First-principles data

DFT-r2SCAN run on AlRe4O12 (space group P21/c) finished: V/N = 10.8 Å³/atom
r2SCAN+rVV10 run on LaMgGaTe4 (space group I222) finished: bulk modulus B_0 = 39 GPa
DFT-r2SCAN run on MnTe2 (space group Fd-3m), (111) surface finished: work function = 4.58 eV
DFT-r2SCAN run on Ti5B8C (space group R-3m) finished: V/N = 8.8 Å³/atom
r2SCAN+U+rVV10 run on FeIn2GaO6 (space group Pmma) finished: magnetic moment per atom = 0.00 μB/atom
r2SCAN+rVV10 run on PmTaBr8 (space group P-1) finished: volumetric mass density = 5.19 g/cm3, signed distance to the hull of all other phases (positive above) = 17 meV atom⁻¹
DFT-r2SCAN run on RbBaFe3O6 (space group C2221) finished: volumetric mass density = 3.97 g/cm3, signed distance to the hull of all other phases (positive above) = 128 meV atom⁻¹, atomization energy per atom = 4.99 eV atom⁻¹
DFT-r2SCAN run on Mn2PtGe (space group P4/mmm) finished: bulk modulus B_0 = 129 GPa
r2SCAN+rVV10 run on bismuth(III) selenide (space group P21/m) finished: volumetric mass density = 7.12 g/cm3, signed distance to the hull of all other phases (positive above) = 13 meV atom⁻¹, atomization energy per atom = 3.07 eV atom⁻¹; vs observed: Bi2Se3 (R-3m): cohesive energy = 2.62 eV per atom (heats of formation); Bi2Se3 (tetradymite, R-3m): density = 7.51 g/cm³
DFT-r2SCAN run on Au3GaO4 (space group P-1) finished: volumetric mass density = 11.11 g/cm3, signed distance to the hull of all other phases (positive above) = 53 meV atom⁻¹, atomization energy per atom = 3.73 eV atom⁻¹
r2SCAN+U run on Ca3Co2O5 (space group Pmn21) finished: formation energy from the elements = -2.45 eV atom⁻¹
r2SCAN+U+rVV10 run on V2MoO7 (space group Cc) finished: volumetric mass density = 4.89 g/cm3